DFT results

compound & space group & case & functional & computed lowest direct bandgap [eV] \\
\hline
C4H4TlI3N2 & P-1 & at 2 GPa & optB88-vdW & 1.518 \\